First-principles data

C7H6BrN5 (P-1) was studied in r2SCAN+rVV10, where its electrons per atom (filled shells, C 2p) equals 2.7, its band centre from the valence band top (filled shells, C 2p) equals -5.10 eV, its electrons per atom (filled shells, H 1s) equals 0.7, its band centre from the valence band top (filled shells, H 1s) equals -5.61 eV, its electrons per atom (filled shells, N 2p) equals 3.2 and its band centre from the valence band top (filled shells, N 2p) equals -4.18 eV.